First-principles data

CdSiN2 (Pmc21, #26) | r²SCAN | average volume per atom 11.8 Å^3/atom
Lu2Ir3B6 (Cmmm) | r²SCAN | average volume per atom 11.6 Å^3/atom
SnS2 (Fd-3m), Co on Sn's site | the study of a defect (r2SCAN, against HSE06's band edges) | defect formation energy for a midgap Fermi level, minimized over the allowed atomic chemical potentials 1.01 eV
D022 HfAl3 (I4/mmm), (112) surface | r²SCAN | molecular H2 adsorption energy (DFT, r2SCAN) -0.56 eV